Simulation summary

ordered Cd₀.₅Zn₀.₅GeO₃ (C2/c) was studied in r2SCAN, where its magnetic moment per atom equals 0.00 Bohr magnetons per atom.
Within r2SCAN, Th2Al (I4/mcm) is found to have a magnetic moment per atom of 0.00 Bohr magnetons per atom.
PbSnI₄ (Pmc2₁) was studied in r2SCAN, where its average intralayer effective mass of electrons at the r²SCAN level equals 0.28 m_0.
Within r2SCAN, of the electrons alone, dilithium hexafluorozirconate (P-31m) is found to have a refractive index of 1.506 and a Δn of 0.009.